Simulation summary

With a mean-field microkinetic model on RPBE//rev-vdW-DF2 (worse than guessing on published processes), we obtain for thermal ALD of Ru on Ru(0001) from Ru(C6H6)(tmm), then O2, then CH3OH (doses: 10 Pa for 2 s then 100 Pa for 10 s then 100 Pa for 10 s, with 5 s purges, tmm: trimethylenemethane) (remark: this model missed its lab check; the model has no sink for the precursor's carbon, so any that stays limits growth; no growth of Ru, with solid RuO2 favoured; that may be false, as this functional puts deposition too far uphill) a net Ru growth per cycle (100 °C) of 0.00 atoms/nm², a net Ru growth per cycle (200 °C) of 0.00 atoms/nm² and a net Ru growth per cycle (300 °C) of -0.024 atoms/nm².